Calculated properties

We ran harmonic transition-state theory on RPBE//rev-vdW-DF2 on dissociation of adsorbed Ru(acac)2(CO)$_{2}$ into Ru(acac)(CO)$_{2}$* and acac* on ruthenium(10$\bar{1}$5) bearing an B precoverage of 10.6 nm⁻² (1.69 nm² cell, acac: acetylacetonate) (remark: the barrier may be too high, as the path starts above the reactants' lowest state; the surface itself rearranges; the search may have missed a lower arrangement of the layer; DFT didn't follow the whole path; may be too fast, as any rise to the separated fragments isn't counted) and found that its log10 γ at 300 °C, γ = reaction probability per gas-surface collision is -17.2.